DFT results

With PBEsol, we obtain for Ti3W3C4 in P3m1 a DOS near EF (about ±0.2 eV) of 0.704 states/eV per atom. With PBEsol, we obtain for Nb8Re in I4/mmm, tetragonal a DOS near EF (about ±0.2 eV) of 1.091 states/eV per atom. Calculations on TiNb3CN3 in P3m1, trigonal with MS2 yield a DOS near EF (about ±0.2 eV) of 0.427 states/eV per atom. With optB86b-vdW, we obtain for Cu2Ag in C2/m, monoclinic a DOS near EF (about ±0.2 eV) of 0.293 states/eV per atom. Calculations on Zr2TiGe6 in C222, orthorhombic with r2SCAN yield a DOS near EF (about ±0.2 eV) of 0.411 states/eV per atom, a polycrystalline shear modulus in the Voigt-Reuss-Hill approximation of 91.82 GPa, a Young's modulus (Voigt–Reuss–Hill average) of 219.9 GPa, a Poisson's ratio νH in the Hill approximation of 0.197, an aggregate compressional wave velocity VP of 5.870 km/s and a S-wave velocity of the polycrystalline material of 3.604 km/s. With r2SCAN, we obtain for Pt7Ni in Fm-3m, cubic (under uniaxial strain of -3% in the [111] direction, other dimensions fixed) a DOS near EF (about ±0.2 eV) of 1.395 states/eV per atom, a spin polarization near the Fermi level of -29.74 % and a maximum atom-resolved spin moment of 1.087 Bohr magnetons. Calculations on ScCu2GeP in I4mm, tetragonal with HSEsol yield a DOS near EF (about ±0.2 eV) of 0.422 states/eV per atom. With vdW-DF-C09, we obtain for Ti5MoCu4 in P4/mmm, tetragonal a DOS near EF (about ±0.2 eV) of 1.113 states/eV per atom, a spin polarization near the Fermi level of 1.88 % and a maximum atom-resolved spin moment of 0.608 Bohr magnetons. Calculations on Ta8Re in I4/mmm, tetragonal with PBEsol yield a DOS near EF (about ±0.2 eV) of 1.035 states/eV per atom. With PBEsol, we obtain for LiErNiSn in F-43m, cubic a DOS near EF (about ±0.2 eV) of 1.996 states/eV per atom, an average band velocity magnitude at EF of 0.573 10⁵ m/s, a spin polarization near the Fermi level of -88.84 % and a maximum atom-resolved spin moment of 2.607 Bohr magnetons. With r2SCAN, we obtain for Mn2PbAl in P4/mmm, tetragonal (with the lattice vectors of Mn2GaAl) a DOS near EF (about ±0.2 eV) of 0.524 states/eV per atom, an average band velocity magnitude at EF of 4.583 10⁵ m/s, a spin polarization near the Fermi level of -48.33 % and a maximum atom-resolved spin moment of 3.099 Bohr magnetons. Calculations on InB3P4 in P3m1, trigonal with revTPSS yield a DOS near EF (about ±0.2 eV) of 0.172 states/eV per atom. Calculations on CaAuAs in P-6m2, hexagonal (under uniaxial strain of +2.4% in the [1-100] direction, other dimensions fixed) with r2SCAN+D3(BJ) yield a DOS near EF (about ±0.2 eV) of 0.220 states/eV per atom and an average band velocity magnitude at EF of 4.127 10⁵ m/s. Calculations on Ti3S4Te2 in P3m1, trigonal with MS2 yield a DOS near EF (about ±0.2 eV) of 0.360 states/eV per atom. With r2SCAN-L, we obtain for MoCo2Pt in P4/mmm, tetragonal a DOS near EF (about ±0.2 eV) of 1.118 states/eV per atom, an average band velocity magnitude at EF of 2.608 10⁵ m/s, a spin polarization near the Fermi level of 39.97 % and a maximum atom-resolved spin moment of 0.820 Bohr magnetons. With SCAN, we obtain for PtAg in Pm-3m, cubic a DOS near EF (about ±0.2 eV) of 1.156 states/eV per atom and an average band velocity magnitude at EF of 3.299 10⁵ m/s. Calculations on Cu2NiSn in P4/mmm, tetragonal (uniaxial strain ε = -4.5% along [110]) with WC yield a DOS near EF (about ±0.2 eV) of 0.411 states/eV per atom, an average band velocity magnitude at EF of 7.421 10⁵ m/s, a strain energy of 18.54 meV atom⁻¹ and a uniaxial stress (+ tensile, − compressive) of -11.04 GPa. Calculations on Ba2RuCoO6 in Fm-3m, cubic with WC yield a DOS near EF (about ±0.2 eV) of 0.870 states/eV per atom, a spin polarization near the Fermi level of 19.40 % and a maximum atom-resolved spin moment of 2.686 Bohr magnetons. With WC, we obtain for Sc4PtNi2Ga in R-3m a DOS near EF (about ±0.2 eV) of 0.657 states/eV per atom. Calculations on ordered W0.8Mo0.2N in P-6m2, hexagonal with revTPSS yield a DOS near EF (about ±0.2 eV) of 0.530 states/eV per atom. Calculations on Pb2SnHgS4 in P2/m (on the lattice of Pb2SnHgSe4) with MS1 yield a DOS near EF (about ±0.2 eV) of 0.086 states/eV per atom. Calculations on NbNi2Zn3 in P4/mmm, tetragonal with AM05 yield a DOS near EF (about ±0.2 eV) of 0.523 states/eV per atom. Calculations on TiNi7 in P-6m2, hexagonal (with the lattice vectors of VNi7) with PBEsol+SOC (remark: doubtful) yield a DOS near EF (about ±0.2 eV) of 1.510 states/eV per atom. With r2SCAN, we obtain for HgZr2Mo in P4/mmm, tetragonal (with the lattice vectors of MgZr2Mo) a DOS near EF (about ±0.2 eV) of 0.779 states/eV per atom and an average band velocity magnitude at EF of 3.799 10⁵ m/s.